First-principles data

Ruddlesden-Popper Ba₂ZrO₄ in I4/mmm, lanthanum incorporated on the zirconium sublattice by the study of a defect (r2SCAN, against HSE06's band edges, with one trapped carrier's self-interaction removed) -> ΔH_f of the defect at E_F = E_VBM + E_g/2 in its most favorable growth limit 0.86 eV